Relaxed structures from a DFT study of Ru on Sn's site in Zn2SnO4 (P4122)

They can include metastable forms and reference structures, such as a clean host or a free molecule. Learned potentials proposed many of the starting structures, and made any amorphous part.

A periodic cell (O160RuSn39Zn80, charge +1, atomic moments summing to 2.9 μB), relaxed in r2SCAN:
280
Lattice="6.133 12.266 -8.6148 6.133 12.266 8.6148 12.266 -6.133 -8.6148" pbc="T T T"
Zn 17.012 6.133 -15.076
O 18.34 7.703 -15.149
O 16.829 3.211 -13.012
O 16.834 6.075 -12.982
O 16.819 9.34 -13.009
Sn 15.331 4.699 -12.926
O 13.833 6.074 -12.869
Zn 18.393 10.894 -12.92
O 13.836 9.341 -12.834
O 19.976 9.331 -12.845
Zn 16.837 7.692 -11.848
O 15.194 4.555 -10.855
Zn 13.641 0.007 -10.77
Sn 13.699 3.067 -10.77
O 12.325 4.568 -10.824
Zn 13.644 6.134 -10.769
Sn 13.696 9.201 -10.764
Sn 19.827 9.196 -10.768
O 12.317 10.71 -10.805
O 15.187 10.692 -10.848
O 18.456 10.698 -10.825
Zn 19.773 12.264 -10.768
O 12.325 1.565 -10.715
O 15.196 1.575 -10.686
O 12.321 7.703 -10.711
O 15.193 7.714 -10.685
O 18.456 7.695 -10.719
O 18.456 13.829 -10.714
O 21.326 13.84 -10.686
Zn 10.703 4.582 -9.699
Zn 16.839 4.577 -9.697
Zn 10.69 10.701 -9.712
Zn 16.839 10.709 -9.694
O 13.836 0.054 -8.671
O 13.845 2.924 -8.699
O 13.837 6.191 -8.67
O 7.718 9.082 -8.696
O 13.843 9.06 -8.696
O 13.812 12.333 -8.661
O 19.962 12.323 -8.668
O 19.975 15.19 -8.699
Zn 12.263 -4.733 -8.605
O 10.701 0.062 -8.561
Zn 12.266 1.379 -8.615
Sn 15.336 1.435 -8.616
O 10.699 6.201 -8.562
O 16.835 6.19 -8.561
Zn 12.272 7.504 -8.615
Zn 18.399 7.507 -8.614
Sn 9.2 7.572 -8.616
Sn 15.336 7.566 -8.616
O 16.826 12.322 -8.557
O 7.806 12.396 -8.611
O 10.591 12.396 -8.608
Zn 18.396 13.642 -8.615
Zn 12.265 13.663 -8.62
Sn 15.33 13.698 -8.612
Sn 21.463 13.697 -8.614
O 10.687 2.934 -8.535
O 10.682 9.084 -8.532
O 16.823 9.062 -8.529
O 16.814 15.195 -8.53
Zn 13.826 -1.543 -7.525
Zn 7.687 4.574 -7.544
Zn 13.824 4.572 -7.542
Zn 7.713 10.693 -7.511
Zn 13.832 10.704 -7.542
Zn 19.952 10.703 -7.544
Zn 19.951 16.836 -7.544
O 9.297 13.841 -6.635
O 9.34 -4.555 -6.548
Sn 10.823 -3.061 -6.463
Zn 10.888 0.005 -6.46
O 9.34 1.58 -6.546
O 12.207 1.567 -6.516
O 15.477 1.575 -6.544
Sn 10.833 3.07 -6.465
Zn 10.891 6.133 -6.462
Zn 17.023 6.132 -6.461
O 6.076 7.703 -6.516
O 9.339 7.729 -6.548
O 12.211 7.701 -6.519
O 15.477 7.708 -6.543
O 18.341 7.697 -6.512
Sn 4.702 9.203 -6.466
Sn 10.844 9.199 -6.461
Sn 16.969 9.197 -6.458
Zn 17.024 12.263 -6.458
O 12.168 13.818 -6.543
O 15.461 13.845 -6.543
O 18.335 13.83 -6.513
O 21.608 13.842 -6.544
Sn 10.818 15.341 -6.471
Sn 16.963 15.333 -6.461
Zn 17.024 18.4 -6.461
O 9.332 -1.575 -6.377
O 12.207 -1.57 -6.411
O 9.335 4.559 -6.38
O 12.208 4.569 -6.408
O 15.474 4.556 -6.375
O 6.083 10.709 -6.422
O 9.363 10.72 -6.384
O 12.199 10.717 -6.429
O 15.473 10.686 -6.375
O 18.344 10.695 -6.397
Zn 10.877 12.262 -6.444
O 12.198 16.822 -6.425
O 15.468 16.822 -6.379
O 18.339 16.832 -6.407
O 21.608 16.824 -6.384
Zn 7.697 1.556 -5.391
Zn 13.827 1.557 -5.389
Zn 7.693 7.685 -5.387
Zn 13.832 7.685 -5.389
Zn 7.662 13.825 -5.381
Zn 13.817 13.821 -5.391
Zn 19.959 13.818 -5.389
Zn 19.958 19.956 -5.386
O 10.695 -0.059 -4.362
O 4.553 3.197 -4.381
O 10.687 3.207 -4.393
O 16.827 3.208 -4.386
O 4.566 6.069 -4.356
O 10.699 6.077 -4.365
O 10.693 9.347 -4.396
O 16.83 9.337 -4.381
O 10.694 12.218 -4.368
O 16.833 12.202 -4.355
O 10.67 15.45 -4.411
O 16.816 15.473 -4.392
O 10.701 18.33 -4.364
O 16.829 18.34 -4.361
Zn 6.131 -1.374 -4.306
Sn 9.193 -1.432 -4.306
O 13.831 -0.063 -4.258
Sn 9.2 4.701 -4.309
Sn 15.333 4.699 -4.305
Zn 6.134 4.757 -4.306
Zn 12.266 4.757 -4.308
O 7.698 6.074 -4.251
O 13.835 6.074 -4.252
O 16.84 6.072 -4.349
Sn 9.202 10.834 -4.301
Sn 15.331 10.832 -4.308
Zn 6.131 10.891 -4.307
Zn 12.266 10.89 -4.306
Zn 18.397 10.885 -4.301
O 7.702 12.21 -4.265
O 13.825 12.207 -4.262
Sn 9.196 16.964 -4.304
Zn 12.267 17.02 -4.311
Sn 15.329 16.966 -4.31
Zn 18.397 17.023 -4.308
O 13.828 18.34 -4.255
O 7.693 -0.055 -4.247
O 7.707 3.203 -4.221
O 13.846 3.203 -4.224
O 7.715 9.343 -4.231
O 13.842 9.339 -4.228
O 19.963 12.197 -4.249
O 13.831 15.47 -4.234
O 19.979 15.467 -4.226
Zn 4.597 1.558 -3.228
Zn 10.711 1.563 -3.236
Zn 4.578 7.697 -3.238
Zn 10.715 7.693 -3.235
Zn 16.854 7.69 -3.226
Zn 10.704 13.823 -3.217
Zn 16.842 13.829 -3.235
Zn 10.706 19.956 -3.234
Zn 16.845 19.958 -3.237
Zn 7.518 0.002 -2.152
Sn 7.573 3.068 -2.153
Sn 13.698 3.063 -2.155
O 2.931 4.547 -2.232
O 6.19 4.56 -2.199
O 9.059 4.557 -2.237
O 12.325 4.565 -2.209
O 15.193 4.555 -2.235
Zn 7.511 6.134 -2.153
Zn 13.643 6.13 -2.154
Sn 7.567 9.196 -2.155
Sn 13.7 9.198 -2.156
O 6.194 10.699 -2.211
O 9.059 10.692 -2.238
O 12.325 10.7 -2.211
O 15.19 10.691 -2.24
O 18.467 10.688 -2.187
Zn 13.642 12.266 -2.153
Sn 13.696 15.332 -2.158
O 9.058 16.814 -2.24
O 12.319 16.83 -2.214
O 15.186 16.825 -2.241
Zn 13.638 18.397 -2.154
Sn 13.69 21.464 -2.153
O 6.187 1.567 -2.075
O 9.059 1.577 -2.067
O 6.192 7.697 -2.102
O 9.065 7.714 -2.074
O 12.329 7.698 -2.1
O 15.207 7.715 -2.071
O 18.497 7.684 -2.067
Sn 19.847 9.207 -2.137
Zn 7.507 12.264 -2.15
O 9.056 13.84 -2.071
O 12.323 13.831 -2.101
O 15.191 13.845 -2.074
O 12.322 19.966 -2.096
O 15.195 19.994 -2.069
O 2.968 1.574 -1.97
Zn 4.57 4.585 -1.087
Zn 10.707 4.579 -1.081
Zn 16.831 4.576 -1.078
Zn 10.708 10.711 -1.079
Zn 16.83 10.719 -1.081
Zn 10.704 16.842 -1.079
O 1.645 2.895 -0.061
O 7.697 2.925 -0.079
O 7.701 6.196 -0.055
O 13.84 6.192 -0.056
O 7.712 9.06 -0.085
O 13.849 9.061 -0.087
O 7.699 12.325 -0.052
O 13.833 12.328 -0.054
O 7.708 15.19 -0.084
O 13.84 15.195 -0.087
O 13.831 18.467 -0.054
Ru 3.065 1.452 0.005
O 16.853 6.2 0.049
Zn 6.135 7.511 0
Zn 12.27 7.508 0.002
Sn 9.204 7.57 -0.002
Sn 15.336 7.566 -0.003
Zn 12.267 13.643 0.002
Sn 9.2 13.699 0.001
Sn 15.334 13.704 -0.002
Zn 12.261 19.773 0.001
O 4.486 2.894 0.069
O 4.567 6.185 0.058
O 10.702 6.194 0.054
O 4.559 9.06 0.084
O 10.691 9.064 0.083
O 16.832 9.064 0.079
O 10.701 12.326 0.052
O 10.687 15.194 0.084
O 10.697 18.456 0.056
O 10.689 21.327 0.081
Zn 7.697 4.58 1.071
Zn 7.688 10.704 1.07
Zn 13.817 10.707 1.071
O 6.076 7.701 2.102
O 9.34 7.714 2.07
O 12.208 7.702 2.102
O 9.342 13.84 2.073
O 12.206 13.832 2.104
O 3.2 4.548 2.235
Zn 4.762 6.142 2.158
Sn 4.703 9.203 2.154
Sn 10.833 9.2 2.153
O 6.078 10.702 2.213
O 9.338 10.691 2.238
O 12.205 10.703 2.212
Zn 10.89 12.267 2.152
Sn 10.834 15.332 2.154
O 9.334 16.813 2.241
O 12.205 16.834 2.211
Zn 10.889 18.401 2.156
Zn 7.696 7.69 3.226
Zn 7.696 13.82 3.218
O 10.685 9.347 4.23
Sn 9.195 10.833 4.302
Zn 6.133 10.889 4.31
O 10.693 12.21 4.268
Sn 9.2 16.962 4.306
O 7.709 9.344 4.397
O 7.705 12.218 4.374
O 7.727 15.447 4.417
O 6.204 10.717 6.433
O 9.039 10.72 6.388
Zn 7.526 12.263 6.452

A periodic cell (O64RuSn15Zn32, charge +2, net moment 2 μB), relaxed in HSE06 with forces of up to 0.19 eV/Å left:
112
Lattice="6.133 6.133 -8.6148 6.133 -6.133 -8.6148 -6.133 6.133 -8.6148" pbc="T T T"
Zn 4.734 6.128 -23.696
O 4.548 3.195 -21.622
O 4.558 6.058 -21.598
Zn 6.129 4.747 -21.528
O 7.723 3.199 -21.444
Zn 4.575 7.678 -20.466
O 2.938 4.543 -19.477
Sn 7.585 3.069 -19.386
O 6.208 4.55 -19.425
O 6.195 1.574 -19.279
O 9.07 1.583 -19.29
O 2.926 7.742 -19.29
O 2.952 1.549 -19.189
Zn 4.575 4.609 -18.331
O 7.691 0.076 -17.278
O 4.4 0.205 -17.316
O 1.725 2.867 -17.298
O 7.716 2.927 -17.321
O 1.576 6.208 -17.284
O 1.595 9.094 -17.319
O 10.707 0.075 -17.187
Ru 3.065 1.414 -17.233
Zn 6.193 1.443 -17.222
Sn 9.2 1.43 -17.232
O 4.406 2.867 -17.167
O 4.556 6.209 -17.181
Sn 3.066 7.581 -17.233
O 1.731 0.204 -17.15
Zn 1.556 4.609 -16.133
Zn 1.567 10.613 -16.053
O 3.18 1.549 -15.276
O -0.063 1.574 -15.185
O 6.011 1.559 -15.193
O 9.327 1.583 -15.174
O 3.207 7.741 -15.175
Sn -1.454 3.068 -15.08
Sn 4.656 3.077 -15.096
O 6.038 4.538 -15.067
Zn -1.383 6.136 -15.082
Zn 4.755 6.143 -15.078
O -0.066 7.708 -15.125
Sn -1.442 9.191 -15.075
O 9.338 -1.589 -14.983
O 3.237 -1.537 -14.987
O 6.046 -1.546 -15.047
Zn 4.758 0.01 -14.97
O -0.076 4.55 -15.039
O 3.193 4.543 -14.988
O -0.074 10.698 -15.027
Zn 1.521 1.545 -13.999
Zn 7.683 1.545 -14.004
Zn 1.558 7.678 -13.999
O 4.563 -2.929 -13.012
O -1.592 3.2 -13.021
O 4.535 3.178 -13.044
Zn 6.128 4.723 -12.951
O -1.578 6.056 -12.964
O 4.572 6.05 -12.972
Sn 3.069 -1.447 -12.904
Zn 6.136 -1.41 -12.899
Sn 9.199 -1.443 -12.93
O 1.577 -0.077 -12.886
O 4.565 -0.076 -12.941
O 7.692 -0.083 -12.878
Zn 0.003 4.747 -12.937
Sn 3.065 4.69 -12.92
O 1.574 6.058 -12.867
O 7.729 -2.955 -12.806
O 1.584 3.195 -12.843
O 7.702 3.204 -12.838
Zn -1.521 7.679 -11.851
Zn 4.569 1.56 -11.82
Zn 4.582 7.678 -11.846
O 2.931 -1.586 -10.855
O 2.926 4.544 -10.867
O -3.238 4.596 -10.863
Sn 7.609 -3.057 -10.754
O 6.227 -1.596 -10.783
Zn 1.382 0.004 -10.767
Zn 7.51 0.011 -10.772
Sn 1.441 3.057 -10.775
Sn 7.562 3.071 -10.769
O 0.073 4.564 -10.823
O 6.219 4.586 -10.803
Zn 1.398 6.128 -10.769
O 6.254 -4.574 -10.657
O 0.065 1.575 -10.725
O 2.924 1.582 -10.678
O 6.204 1.58 -10.711
Zn -1.568 4.48 -9.797
Zn 4.575 -1.538 -9.684
Zn 4.571 4.568 -9.689
O 1.572 0.076 -8.671
O 1.581 2.932 -8.714
Zn 6.072 -4.69 -8.628
O 4.559 0.077 -8.564
Zn 0.006 1.382 -8.624
Sn 3.065 1.445 -8.618
Zn 6.126 1.382 -8.611
O 4.55 -3.205 -8.53
O 4.551 2.932 -8.521
O -1.596 2.961 -8.53
Zn 1.557 -1.539 -7.552
Zn 1.56 4.569 -7.546
O 3.208 1.582 -6.558
O -0.073 1.58 -6.524
Sn -1.43 3.072 -6.465
O 3.2 -1.586 -6.38
Zn 1.562 1.56 -5.416
Sn 3.063 -1.446 -4.332
O 1.567 -0.075 -4.294
Zn 1.374 0.01 -2.265

A periodic cell (O64RuSn15Zn32, charge +1, net moment 3 μB), relaxed in HSE06:
112
Lattice="6.133 6.133 -8.6148 6.133 -6.133 -8.6148 -6.133 6.133 -8.6148" pbc="T T T"
Zn 4.736 6.129 -23.692
O 4.55 3.197 -21.628
O 4.559 6.056 -21.59
Zn 6.135 4.749 -21.537
O 7.726 3.204 -21.447
Zn 4.575 7.683 -20.464
O 2.933 4.541 -19.477
Sn 7.583 3.068 -19.386
O 6.208 4.554 -19.431
O 6.213 1.571 -19.319
O 9.074 1.586 -19.292
O 2.925 7.729 -19.292
O 2.97 1.581 -19.19
Zn 4.577 4.588 -18.319
O 7.694 0.077 -17.28
O 1.656 2.887 -17.307
O 7.714 2.928 -17.325
O 1.575 6.206 -17.282
O 1.592 9.081 -17.324
O 1.688 0.149 -17.226
O 4.444 0.149 -17.239
O 10.704 0.077 -17.185
Ru 3.066 1.447 -17.233
Zn 6.14 1.405 -17.241
Sn 9.199 1.437 -17.232
O 4.476 2.887 -17.158
O 4.556 6.206 -17.182
Sn 3.066 7.578 -17.232
Zn 1.555 4.588 -16.145
Zn 1.574 10.689 -16.124
O 3.162 1.581 -15.275
O 6.021 1.558 -15.158
O 9.324 1.586 -15.173
O 3.207 7.729 -15.173
Zn 4.74 -0.005 -15.051
O -0.081 1.571 -15.145
Sn -1.451 3.068 -15.079
Sn 4.676 3.073 -15.094
Zn -1.386 6.135 -15.079
Zn 4.751 6.138 -15.079
O -0.07 7.706 -15.127
Sn -1.436 9.198 -15.078
O 3.226 -1.561 -14.986
O 9.338 -1.589 -14.983
O 3.199 4.541 -14.988
O 6.05 4.549 -15.05
O -0.077 4.554 -15.034
O -0.066 10.698 -15.037
Zn 7.673 1.547 -14.006
Zn 1.523 1.551 -14.002
Zn 1.557 7.683 -14
O 4.56 -2.929 -13.015
O 4.559 -0.069 -12.972
O -1.594 3.204 -13.018
O 4.532 3.183 -13.04
O -1.579 6.06 -12.966
O 4.566 6.051 -12.973
Sn 3.071 -1.442 -12.917
Zn 6.132 -1.392 -12.916
Sn 9.201 -1.445 -12.926
O 1.578 -0.073 -12.885
O 7.699 -0.082 -12.877
Zn -0.003 4.749 -12.927
Sn 3.064 4.688 -12.924
Zn 6.133 4.74 -12.934
O 1.573 6.056 -12.875
O 7.733 -2.95 -12.81
O 1.582 3.197 -12.837
O 7.705 3.204 -12.835
Zn 4.571 1.554 -11.837
Zn -1.524 7.684 -11.848
O 2.933 -1.584 -10.863
O 2.926 4.544 -10.867
O -3.227 4.572 -10.864
Sn 7.589 -3.06 -10.756
O 6.215 -1.585 -10.8
Zn 1.385 0.002 -10.771
Zn 7.514 0.005 -10.771
Sn 1.435 3.065 -10.772
Sn 7.564 3.066 -10.771
O 0.065 4.565 -10.813
O 6.211 4.572 -10.807
Zn 1.396 6.129 -10.773
O 6.244 -4.575 -10.692
O 0.069 1.573 -10.723
O 2.925 1.587 -10.678
O 6.203 1.574 -10.718
Zn 4.574 -1.548 -9.685
Zn -1.575 4.556 -9.727
Zn 4.572 4.573 -9.689
O 1.573 0.076 -8.67
O 1.583 2.931 -8.713
Zn 6.125 -4.728 -8.609
O 4.558 0.076 -8.566
Zn 0.002 1.382 -8.621
Sn 3.066 1.444 -8.618
Zn 6.13 1.382 -8.614
O 4.551 -3.205 -8.525
O -1.593 2.948 -8.526
O 4.549 2.931 -8.522
Zn 1.557 -1.547 -7.551
Zn 1.56 4.574 -7.546
O 3.207 1.587 -6.558
O -0.071 1.574 -6.518
Sn -1.432 3.066 -6.464
O 3.199 -1.584 -6.373
O -0.079 4.573 -6.428
Zn 1.561 1.554 -5.399
Sn 3.061 -1.442 -4.319
O 1.573 -0.069 -4.263
Zn -1.541 1.547 -3.229
Zn 1.391 -0.005 -2.184

A periodic cell (O64RuSn15Zn32, net moment 2 μB), relaxed in HSE06 with forces of up to 0.15 eV/Å left:
112
Lattice="6.133 6.133 -8.6148 6.133 -6.133 -8.6148 -6.133 6.133 -8.6148" pbc="T T T"
Zn 4.744 6.132 -23.696
O 4.55 3.2 -21.633
O 4.558 6.057 -21.593
Zn 6.134 4.75 -21.541
O 7.718 3.201 -21.441
Zn 4.574 7.685 -20.465
O 2.932 4.552 -19.481
Sn 7.577 3.065 -19.38
O 6.207 4.558 -19.433
O 6.206 1.572 -19.327
O 9.068 1.584 -19.292
O 2.927 7.72 -19.292
O 2.948 1.581 -19.241
Zn 4.572 4.572 -18.309
O 1.66 0.111 -17.272
O 7.696 0.077 -17.281
O 1.639 2.914 -17.312
O 7.714 2.932 -17.323
O 1.576 6.208 -17.28
O 1.588 9.075 -17.328
O 4.47 0.114 -17.197
O 10.7 0.077 -17.183
Zn 0.032 1.379 -17.221
Zn 6.101 1.382 -17.244
Sn 9.197 1.442 -17.234
Ru 3.068 1.478 -17.232
O 4.496 2.916 -17.152
O 4.557 6.208 -17.184
Sn 3.067 7.582 -17.231
Zn 1.562 4.573 -16.155
Zn 7.682 4.579 -16.157
O 3.181 1.584 -15.225
O 6.042 1.563 -15.151
O 9.331 1.584 -15.175
O 3.204 7.72 -15.171
Zn 4.707 0.004 -15.095
O -0.075 1.572 -15.138
Sn -1.444 3.067 -15.082
Sn 4.674 3.058 -15.093
Zn -1.384 6.135 -15.077
Zn 4.745 6.13 -15.079
O -0.07 7.705 -15.128
Sn -1.436 9.198 -15.081
O 3.207 -1.585 -14.979
O 9.337 -1.588 -14.985
O -0.073 4.559 -15.033
O 3.2 4.552 -14.983
O 6.048 4.55 -15.038
O -0.068 10.696 -15.038
Zn 7.672 1.549 -14.015
Zn 1.56 1.553 -14.023
Zn 1.557 7.686 -13.999
O 4.554 -2.934 -13.013
O 4.556 -0.072 -12.978
O -1.586 3.2 -13.022
O 4.539 3.192 -13.028
O -1.577 6.06 -12.969
O 4.562 6.057 -12.97
Sn 3.069 -1.445 -12.92
Zn 6.132 -1.384 -12.924
Sn 9.196 -1.446 -12.924
O 1.576 -0.072 -12.881
O 7.703 -0.077 -12.88
Sn 3.068 4.689 -12.924
Zn 6.134 4.749 -12.925
Zn -0.003 4.75 -12.924
O 1.573 6.058 -12.871
O 7.724 -2.942 -12.823
O 1.582 3.2 -12.831
O 7.71 3.198 -12.839
Zn 4.576 1.552 -11.848
Zn -1.563 7.685 -11.826
O 2.931 -1.584 -10.862
O -3.207 4.546 -10.872
O 2.927 4.545 -10.864
Sn 7.592 -3.075 -10.758
O 6.216 -1.584 -10.811
Zn 1.383 0.003 -10.773
Zn 7.52 -0.005 -10.77
Sn 1.436 3.064 -10.768
Sn 7.571 3.067 -10.777
O 0.068 4.563 -10.812
O 6.214 4.569 -10.814
Zn 1.388 6.133 -10.769
O 6.222 -4.569 -10.699
O 0.068 1.572 -10.723
O 2.928 1.585 -10.678
O 6.207 1.571 -10.722
Zn 4.582 -1.555 -9.692
Zn -1.574 4.598 -9.696
Zn 4.581 4.581 -9.695
O 1.573 0.075 -8.667
O 1.583 2.933 -8.708
O 4.558 0.075 -8.569
Zn -0.002 1.384 -8.619
Sn 3.065 1.446 -8.619
Zn 6.134 1.383 -8.616
O 4.551 -3.203 -8.525
O -1.588 2.944 -8.524
O 4.549 2.932 -8.526
Zn -4.56 4.599 -7.541
Zn 1.55 4.582 -7.54
O 3.205 1.585 -6.559
O -0.074 1.572 -6.514
Sn -1.439 3.066 -6.461
O 3.201 -1.584 -6.373
O -0.084 4.569 -6.422
Zn 1.557 1.551 -5.388
Sn 3.063 -1.446 -4.316
O 1.576 -0.073 -4.258
Zn -1.539 1.55 -3.222
Zn 1.424 0.003 -2.139

A periodic cell (O64RuSn15Zn32, charge -1, net moment 1 μB), relaxed in HSE06:
112
Lattice="6.133 6.133 -8.6148 6.133 -6.133 -8.6148 -6.133 6.133 -8.6148" pbc="T T T"
Zn 4.755 6.133 -23.701
O 4.551 3.199 -21.637
O 4.561 6.058 -21.597
Zn 6.135 4.748 -21.543
O 7.717 3.198 -21.443
Zn 4.578 7.685 -20.467
O 2.939 4.555 -19.487
Sn 7.57 3.063 -19.382
O 6.208 4.561 -19.437
O 2.904 1.554 -19.316
O 6.204 1.572 -19.345
O 9.062 1.584 -19.295
O 2.932 7.713 -19.295
Zn 4.572 4.554 -18.298
O 1.608 0.086 -17.298
O 7.702 0.078 -17.287
O 1.594 2.938 -17.326
O 7.721 2.935 -17.328
O 1.576 6.21 -17.282
O 1.587 9.067 -17.331
O 4.527 0.086 -17.171
O 10.698 0.079 -17.183
Zn 0.06 1.378 -17.224
Zn 6.075 1.378 -17.246
Sn 9.199 1.444 -17.236
Ru 3.067 1.489 -17.234
O 4.559 6.209 -17.188
Sn 3.069 7.579 -17.233
O 4.541 2.938 -17.144
Zn 1.563 4.555 -16.171
Zn 7.672 4.572 -16.151
O 3.23 1.554 -15.153
O 9.34 1.584 -15.177
O 3.203 7.712 -15.172
Zn 4.688 0.012 -15.122
O -0.07 1.572 -15.125
O 6.069 1.569 -15.138
Sn 4.668 3.04 -15.097
Sn -1.435 3.065 -15.086
Zn -1.385 6.132 -15.079
Zn 4.742 6.119 -15.084
O -0.072 7.705 -15.132
Sn -1.437 9.201 -15.081
O 9.334 -1.588 -14.991
O 6.045 4.549 -15.03
O -0.073 4.562 -15.033
O 3.195 4.555 -14.982
O -0.07 10.692 -15.037
Zn 1.594 1.547 -14.04
Zn 7.677 1.549 -14.017
Zn 1.556 7.685 -14.001
O 4.545 -2.94 -13.017
O 4.562 -0.084 -12.965
O -1.583 3.197 -13.026
O 4.548 3.202 -13.017
O -1.574 6.056 -12.979
O 4.554 6.059 -12.974
Sn 3.069 -1.446 -12.924
Zn 6.136 -1.383 -12.929
Sn 9.199 -1.448 -12.927
O 1.575 -0.077 -12.876
O 7.713 -0.073 -12.881
Zn -0.001 4.748 -12.925
Sn 3.067 4.685 -12.927
Zn 6.131 4.747 -12.926
O 1.573 6.057 -12.872
O 7.718 -2.931 -12.837
O 1.583 3.198 -12.833
O 7.721 3.192 -12.838
Zn 4.581 1.552 -11.86
Zn -1.593 7.68 -11.815
O 2.931 -1.588 -10.864
O -3.189 4.524 -10.878
O 2.933 4.546 -10.864
Sn 7.599 -3.093 -10.757
O 6.222 -1.584 -10.826
Zn 1.386 -0.001 -10.775
Zn 7.526 -0.014 -10.771
Sn 1.438 3.069 -10.774
Sn 7.576 3.066 -10.778
O 0.07 4.559 -10.819
O 6.217 4.562 -10.825
Zn 1.379 6.133 -10.767
O 6.199 -4.564 -10.718
O 0.074 1.572 -10.723
O 2.929 1.586 -10.677
O 6.21 1.569 -10.726
Zn 4.595 -1.562 -9.703
Zn -1.57 4.627 -9.676
Zn 4.593 4.59 -9.699
O 1.574 0.074 -8.666
O 1.586 2.932 -8.712
O 4.561 0.073 -8.574
Zn -0.003 1.383 -8.617
Sn 3.068 1.442 -8.618
Zn 6.137 1.383 -8.621
O 4.545 -3.198 -8.526
O -1.585 2.934 -8.525
O 4.549 2.933 -8.528
Zn -4.561 4.627 -7.564
Zn 1.541 4.589 -7.541
O 3.205 1.585 -6.561
O -0.075 1.569 -6.514
Sn -1.441 3.065 -6.463
O 3.202 -1.589 -6.376
O -2.942 4.524 -6.362
O -0.084 4.562 -6.415
Zn 1.554 1.551 -5.379
Sn 3.065 -1.447 -4.316
O 1.572 -0.085 -4.274
Zn -1.542 1.549 -3.225
Zn 1.445 0.013 -2.119

A periodic cell (O64RuSn15Zn32, charge -2), relaxed in HSE06 with forces of up to 0.11 eV/Å left:
112
Lattice="6.133 6.133 -8.6148 6.133 -6.133 -8.6148 -6.133 6.133 -8.6148" pbc="T T T"
Zn 4.757 6.136 -23.704
O 4.546 3.203 -21.639
O 4.557 6.057 -21.594
Zn 6.134 4.748 -21.543
O 7.72 3.199 -21.442
Zn 4.576 7.686 -20.469
O 2.941 4.563 -19.481
O 2.89 1.558 -19.362
O 6.212 1.576 -19.37
Sn 7.57 3.069 -19.381
O 6.212 4.571 -19.445
O 9.061 1.588 -19.295
O 2.932 7.711 -19.294
Zn 4.576 4.548 -18.289
O 7.704 0.088 -17.29
Zn 6.024 1.387 -17.267
O 7.734 2.946 -17.334
O 1.5 2.977 -17.326
O 1.57 6.215 -17.277
O 1.583 9.052 -17.329
O 4.592 0.031 -17.156
O 10.693 0.088 -17.175
Zn 0.108 1.386 -17.198
Ru 3.067 1.499 -17.233
Sn 9.199 1.451 -17.233
O 4.563 6.215 -17.187
Sn 3.067 7.574 -17.232
O 4.631 2.977 -17.139
Zn 1.556 4.548 -16.176
Zn 7.66 4.568 -16.148
Zn 4.669 0.019 -15.151
O 9.338 1.588 -15.17
O 3.199 7.711 -15.17
O -0.08 1.576 -15.095
O 3.241 1.558 -15.104
O 6.072 1.57 -15.121
Sn 4.66 3.034 -15.115
Sn -1.438 3.069 -15.084
Zn -1.39 6.134 -15.073
Zn 4.741 6.116 -15.083
O -0.076 7.707 -15.126
Sn -1.443 9.202 -15.079
O 9.328 -1.586 -14.986
O -0.08 4.571 -15.02
O 3.191 4.563 -14.984
O 6.048 4.555 -15.012
O -0.075 10.687 -15.024
Zn 1.604 1.551 -14.048
Zn 7.671 1.551 -14.015
Zn 1.555 7.686 -13.995
O 4.537 -2.942 -13.018
O 4.563 -0.088 -12.958
O -1.589 3.198 -13.023
O 4.553 3.214 -13.017
O -1.574 6.058 -12.977
O 4.549 6.066 -12.974
Sn 3.068 -1.442 -12.924
Zn 6.137 -1.383 -12.929
Sn 9.195 -1.448 -12.917
O 1.573 -0.075 -12.873
O 7.716 -0.068 -12.876
Zn -0.003 4.749 -12.922
Sn 3.07 4.685 -12.933
Zn 6.128 4.75 -12.921
O 1.575 6.057 -12.871
O 7.711 -2.919 -12.833
O 1.585 3.204 -12.826
O 7.727 3.191 -12.833
Zn 4.585 1.558 -11.877
Zn -1.606 7.683 -11.802
O 2.935 -1.585 -10.863
O -3.184 4.511 -10.878
O 2.937 4.547 -10.864
O 6.217 -1.578 -10.838
Zn 1.389 0.001 -10.777
Zn 7.523 -0.017 -10.767
Sn 1.441 3.069 -10.772
Sn 7.576 3.068 -10.774
O 0.074 4.554 -10.826
O 6.211 4.553 -10.835
Zn 1.375 6.136 -10.761
O 6.193 -4.563 -10.729
Sn 7.605 -3.099 -10.735
O 0.075 1.574 -10.724
O 2.933 1.589 -10.677
O 6.208 1.569 -10.728
Zn 4.605 -1.565 -9.702
Zn -1.569 4.628 -9.666
Zn 4.602 4.608 -9.695
O 1.573 0.079 -8.664
O 1.587 2.937 -8.71
O -4.593 6.165 -8.694
O 4.559 0.078 -8.572
Zn -0.004 1.389 -8.615
Sn 3.067 1.447 -8.617
Zn 6.136 1.389 -8.62
O 4.531 -3.187 -8.517
O -1.583 2.919 -8.521
O 4.546 2.938 -8.525
Zn -4.565 4.628 -7.57
Zn 1.529 4.608 -7.54
O 3.199 1.588 -6.558
O -0.076 1.569 -6.507
Sn -1.444 3.067 -6.462
O 3.196 -1.585 -6.372
O -2.95 4.512 -6.357
O -0.079 4.553 -6.401
Zn 1.547 1.558 -5.358
Sn 3.063 -1.442 -4.31
O 1.569 -0.089 -4.277
Zn -1.538 1.551 -3.22
Zn 1.463 0.019 -2.085
